bare (0001)-oriented ruthenium surface, surface Ru atom (bonded to H and 9 Ru; level with the adsorbate-free surface's top heavy atom; one of 2 alike) beside reacted RuCp2 (split into C10H9Ru (on Ru) and H (on Ru)), surface concentration Γ = 0.99 nm⁻² / r2SCAN on r2SCAN+rVV10 geometries (remark: other products may be lower) / ground-state q_Bader(Ru): 0.01 e / QTAIM charge of Ru in the presence of the core hole, including the hole's charge: -0.28 e